Computed values

According to PBEsol, the (11-20) surface of ZrTa2SiC4 (P3m1, no. 156) (6.7 Å thin film) has an ionization energy of 3.92 eV.
At the HSE06 level, the (010) surface of Ag2TeS2Se (Cmc21) (8.4 Å film) shows an ionization energy of 5.99 eV.
At the HSE06 level, the (010) surface of aluminum manganese tungsten oxide Al2MnWO8 (Cmmm, no. 65) (9.7 Å thin film) shows an ionization energy of 8.12 eV.
At the PBEsol level, the (010) surface of Al5As3Sb2 (Cm) (6.2 Å film) shows an ionization energy of 5.16 eV.
At the HSEsol level, a nanosheet of BiSb2GaSe6 (remark: doubtful) shows an ionization energy of 5.72 eV.
According to HSE06, the (100) surface of barium lanthanum iron oxide BaLaFeO4 (I4mm, no. 107) (3.8 Å thin film) has an ionization energy of 5.33 eV.
At the PBEsol level, the (110) surface of K2NiF6 (Fm-3m) (11.4 Å film) shows an ionization energy of 7.90 eV.
According to HSE06+D3(BJ), a sheet of Sb2Te5 (C2/m) (3 layers) (remark: doubtful: the result may have an error that comes from the set-up or the analysis) has an ionization energy of 5.15 eV.